{"compound": "amorphous Ga15.9Sn14.7Zn8.1O61.3", "method": "r²SCAN+rVV10", "remark": "a learned potential made the glass", "harmonic specific heat at 500 K [J/(g K)]": 0.510, "harmonic specific heat at 600 K [J/(g K)]": 0.527}
{"compound": "amorphous indium-germanium-antimony-selenium (16 at.% In, 25 at.% Ge, 11 at.% Sb and 48 at.% Se)", "method": "r²SCAN+rVV10", "remark": "a learned potential made the glass", "harmonic specific heat at 100 K [J/(g K)]": 0.210, "harmonic specific heat at 150 K [J/(g K)]": 0.245, "harmonic specific heat at 200 K [J/(g K)]": 0.261, "harmonic specific heat at 250 K [J/(g K)]": 0.268, "harmonic specific heat at 300 K [J/(g K)]": 0.273, "harmonic specific heat at 400 K [J/(g K)]": 0.278}
{"compound": "amorphous Hf17.5Y9.1La6.6Al3.3O63.5", "method": "r²SCAN+rVV10", "remark": "a learned potential made the glass", "harmonic specific heat at 100 K [J/(g K)]": 0.141, "harmonic specific heat at 150 K [J/(g K)]": 0.209, "harmonic specific heat at 200 K [J/(g K)]": 0.261, "harmonic specific heat at 250 K [J/(g K)]": 0.298, "harmonic specific heat at 300 K [J/(g K)]": 0.325, "harmonic specific heat at 400 K [J/(g K)]": 0.359}
{"compound": "amorphous titanium-copper-iridium-cobalt (52 at.% Ti, 30 at.% Cu, 13 at.% Ir and 5 at.% Co)", "method": "r2SCAN meta-GGA", "remark": "a learned potential made the glass; some cells are partly ordered", "harmonic specific heat at 500 K [J/(g K)]": 0.339, "harmonic specific heat at 600 K [J/(g K)]": 0.341}
{"compound": "amorphous Si52Al35Y13 oxynitride with 15% N", "method": "r²SCAN+rVV10", "remark": "a learned potential made the glass", "harmonic specific heat at 100 K [J/(g K)]": 0.224, "harmonic specific heat at 150 K [J/(g K)]": 0.367, "harmonic specific heat at 200 K [J/(g K)]": 0.489, "harmonic specific heat at 250 K [J/(g K)]": 0.590, "harmonic specific heat at 300 K [J/(g K)]": 0.672, "harmonic specific heat at 400 K [J/(g K)]": 0.792}
{"compound": "amorphous Al22.6Ca21.7O55.7", "method": "r²SCAN+rVV10", "remark": "a learned potential made the glass", "harmonic specific heat at 100 K [J/(g K)]": 0.288, "harmonic specific heat at 150 K [J/(g K)]": 0.453, "harmonic specific heat at 200 K [J/(g K)]": 0.582, "harmonic specific heat at 250 K [J/(g K)]": 0.681, "harmonic specific heat at 300 K [J/(g K)]": 0.756, "harmonic specific heat at 400 K [J/(g K)]": 0.856}
{"compound": "amorphous antimony-tellurium-selenium (20 at.% Sb, 43 at.% Te and 37 at.% Se)", "method": "r²SCAN+rVV10", "remark": "a learned potential made the glass", "harmonic specific heat at 100 K [J/(g K)]": 0.187, "harmonic specific heat at 150 K [J/(g K)]": 0.208, "harmonic specific heat at 200 K [J/(g K)]": 0.217, "harmonic specific heat at 250 K [J/(g K)]": 0.221, "harmonic specific heat at 300 K [J/(g K)]": 0.224, "harmonic specific heat at 400 K [J/(g K)]": 0.226}
{"compound": "amorphous Hf94Ti6 oxide", "method": "r²SCAN+rVV10", "remark": "a learned potential made the glass", "harmonic specific heat at 500 K [J/(g K)]": 0.329, "harmonic specific heat at 600 K [J/(g K)]": 0.340}
{"compound": "amorphous iron-cobalt-tantalum-chromium (57 at.% Fe, 21 at.% Co, 12 at.% Ta and 10 at.% Cr)", "method": "r2SCAN meta-GGA", "remark": "a learned potential made the glass", "harmonic specific heat at 500 K [J/(g K)]": 0.340, "harmonic specific heat at 600 K [J/(g K)]": 0.343}
{"compound": "amorphous Y15.8Ta8.4Ti7.7Sc3.2O64.9", "method": "r²SCAN+rVV10", "remark": "a learned potential made the glass", "harmonic specific heat at 500 K [J/(g K)]": 0.498, "harmonic specific heat at 600 K [J/(g K)]": 0.515}
{"compound": "amorphous germanium-antimony-sulfur (23 at.% Ge, 38 at.% Sb and 39 at.% S)", "method": "r²SCAN+rVV10", "remark": "a learned potential made the glass", "harmonic specific heat at 500 K [J/(g K)]": 0.322, "harmonic specific heat at 600 K [J/(g K)]": 0.325}
{"compound": "amorphous cobalt-zirconium-boron-phosphorus (56 at.% Co, 12 at.% Zr, 11 at.% B and 21 at.% P)", "method": "r2SCAN meta-GGA", "remark": "a learned potential made the glass", "harmonic specific heat at 500 K [J/(g K)]": 0.456, "harmonic specific heat at 600 K [J/(g K)]": 0.464}
{"compound": "amorphous zirconium-titanium (63 at.% Zr and 37 at.% Ti)", "method": "r2SCAN meta-GGA", "remark": "a learned potential made the glass; some cells are partly ordered", "harmonic specific heat at 500 K [J/(g K)]": 0.326, "harmonic specific heat at 600 K [J/(g K)]": 0.328}
{"compound": "amorphous Ti65Pb19Nb16 oxide", "method": "r²SCAN+rVV10", "remark": "a learned potential made the glass", "harmonic specific heat at 100 K [J/(g K)]": 0.195, "harmonic specific heat at 150 K [J/(g K)]": 0.293, "harmonic specific heat at 200 K [J/(g K)]": 0.370, "harmonic specific heat at 250 K [J/(g K)]": 0.428, "harmonic specific heat at 300 K [J/(g K)]": 0.470, "harmonic specific heat at 400 K [J/(g K)]": 0.525}
{"compound": "amorphous Hf30.3Sc6.7O47.9N15.1", "method": "r²SCAN+rVV10", "remark": "a learned potential made the glass", "harmonic specific heat at 500 K [J/(g K)]": 0.333, "harmonic specific heat at 600 K [J/(g K)]": 0.344}
{"compound": "amorphous Zn21.5Sn12.1Si6.9O59.5", "method": "r²SCAN+rVV10", "remark": "a learned potential made the glass", "harmonic specific heat at 500 K [J/(g K)]": 0.550, "harmonic specific heat at 600 K [J/(g K)]": 0.570}
{"compound": "amorphous Si0.71B0.29:H (38 at.% H, density 1.761 g/cm³)", "method": "r²SCAN+rVV10", "remark": "a learned potential made the glass; the alloy has partly unmixed", "harmonic specific heat at 500 K [J/(g K)]": 1.24, "harmonic specific heat at 600 K [J/(g K)]": 1.32}
{"compound": "amorphous tungsten-phosphorus-nitrogen (67 at.% W, 5 at.% P and 28 at.% N)", "method": "r2SCAN meta-GGA", "remark": "a learned potential made the glass", "harmonic specific heat at 500 K [J/(g K)]": 0.181, "harmonic specific heat at 600 K [J/(g K)]": 0.185}
{"compound": "amorphous Si0.672N0.328:H (36 at.% H, density 2.066 g/cm³)", "method": "r²SCAN+rVV10", "remark": "a learned potential made the glass", "harmonic specific heat at 100 K [J/(g K)]": 0.277, "harmonic specific heat at 150 K [J/(g K)]": 0.452, "harmonic specific heat at 200 K [J/(g K)]": 0.611, "harmonic specific heat at 250 K [J/(g K)]": 0.749, "harmonic specific heat at 300 K [J/(g K)]": 0.865, "harmonic specific heat at 400 K [J/(g K)]": 1.04}
{"compound": "amorphous B25.4Mg22.5O35.5N16.7", "method": "r²SCAN+rVV10", "remark": "a learned potential made the glass", "harmonic specific heat at 100 K [J/(g K)]": 0.299, "harmonic specific heat at 150 K [J/(g K)]": 0.494, "harmonic specific heat at 200 K [J/(g K)]": 0.658, "harmonic specific heat at 250 K [J/(g K)]": 0.794, "harmonic specific heat at 300 K [J/(g K)]": 0.905, "harmonic specific heat at 400 K [J/(g K)]": 1.07}
{"compound": "amorphous Al21.3Si13.4Y2.6O62.7", "method": "r²SCAN+rVV10", "remark": "a learned potential made the glass", "harmonic specific heat at 100 K [J/(g K)]": 0.238, "harmonic specific heat at 150 K [J/(g K)]": 0.392, "harmonic specific heat at 200 K [J/(g K)]": 0.524, "harmonic specific heat at 250 K [J/(g K)]": 0.632, "harmonic specific heat at 300 K [J/(g K)]": 0.720, "harmonic specific heat at 400 K [J/(g K)]": 0.847}
{"compound": "amorphous Zn29.9Ga16.1O54", "method": "r²SCAN+rVV10", "remark": "a learned potential made the glass", "harmonic specific heat at 100 K [J/(g K)]": 0.230, "harmonic specific heat at 150 K [J/(g K)]": 0.326, "harmonic specific heat at 200 K [J/(g K)]": 0.400, "harmonic specific heat at 250 K [J/(g K)]": 0.454, "harmonic specific heat at 300 K [J/(g K)]": 0.494, "harmonic specific heat at 400 K [J/(g K)]": 0.544}
{"compound": "amorphous Sn68In32 oxide", "method": "r²SCAN+rVV10", "remark": "a learned potential made the glass", "harmonic specific heat at 500 K [J/(g K)]": 0.432, "harmonic specific heat at 600 K [J/(g K)]": 0.446}
{"compound": "amorphous Hf60Al16Zr16Si8 oxide", "method": "r²SCAN+rVV10", "remark": "a learned potential made the glass", "harmonic specific heat at 100 K [J/(g K)]": 0.130, "harmonic specific heat at 150 K [J/(g K)]": 0.200, "harmonic specific heat at 200 K [J/(g K)]": 0.257, "harmonic specific heat at 250 K [J/(g K)]": 0.301, "harmonic specific heat at 300 K [J/(g K)]": 0.333, "harmonic specific heat at 400 K [J/(g K)]": 0.376}
{"compound": "amorphous gallium-germanium-selenium (22 at.% Ga, 15 at.% Ge and 63 at.% Se)", "method": "r²SCAN+rVV10", "remark": "a learned potential made the glass", "harmonic specific heat at 100 K [J/(g K)]": 0.219, "harmonic specific heat at 150 K [J/(g K)]": 0.267, "harmonic specific heat at 200 K [J/(g K)]": 0.290, "harmonic specific heat at 250 K [J/(g K)]": 0.302, "harmonic specific heat at 300 K [J/(g K)]": 0.310, "harmonic specific heat at 400 K [J/(g K)]": 0.318}
{"compound": "amorphous Si39Sb19Se31Te11", "method": "r²SCAN+rVV10", "remark": "a learned potential made the glass", "harmonic specific heat at 500 K [J/(g K)]": 0.330, "harmonic specific heat at 600 K [J/(g K)]": 0.334}
{"compound": "amorphous Zn18.5Si11.1W7.4O63", "method": "r²SCAN+rVV10", "remark": "a learned potential made the glass", "harmonic specific heat at 500 K [J/(g K)]": 0.547, "harmonic specific heat at 600 K [J/(g K)]": 0.571}
{"compound": "amorphous Nb19.9Bi12.2O67.9", "method": "r²SCAN+rVV10", "remark": "a learned potential made the glass", "harmonic specific heat at 100 K [J/(g K)]": 0.165, "harmonic specific heat at 150 K [J/(g K)]": 0.234, "harmonic specific heat at 200 K [J/(g K)]": 0.286, "harmonic specific heat at 250 K [J/(g K)]": 0.324, "harmonic specific heat at 300 K [J/(g K)]": 0.352, "harmonic specific heat at 400 K [J/(g K)]": 0.388}
{"compound": "amorphous Zn20.8Ga10.6Zr8.5In2.5O57.5", "method": "r²SCAN+rVV10", "remark": "a learned potential made the glass", "harmonic specific heat at 100 K [J/(g K)]": 0.214, "harmonic specific heat at 150 K [J/(g K)]": 0.310, "harmonic specific heat at 200 K [J/(g K)]": 0.383, "harmonic specific heat at 250 K [J/(g K)]": 0.437, "harmonic specific heat at 300 K [J/(g K)]": 0.475, "harmonic specific heat at 400 K [J/(g K)]": 0.524}
{"compound": "amorphous Hf23.6Sc11.6O64.7", "method": "r²SCAN+rVV10", "remark": "a learned potential made the glass", "harmonic specific heat at 500 K [J/(g K)]": 0.387, "harmonic specific heat at 600 K [J/(g K)]": 0.400}
{"compound": "amorphous germanium-arsenic-selenium (30 at.% Ge, 39 at.% As and 31 at.% Se)", "method": "r²SCAN+rVV10", "remark": "a learned potential made the glass", "harmonic specific heat at 500 K [J/(g K)]": 0.323, "harmonic specific heat at 600 K [J/(g K)]": 0.326}
{"compound": "amorphous Si71P18Li11 oxide", "method": "r²SCAN+rVV10", "remark": "a learned potential made the glass", "harmonic specific heat at 500 K [J/(g K)]": 1.00, "harmonic specific heat at 600 K [J/(g K)]": 1.07}